Calculated properties

compound; case; method; remark; oxygen-17 quadrupolar coupling C_Q [MHz]
a-InGaZnO4 at a low density of 4.75 g/cm³; O atom (bonded to 2 In and 2 Zn at 1.99 to 2.31 Å), pristine, quenched model 3; r2SCAN with semicore states; "such values missed their lab check; a learned potential made the glass"; 2.29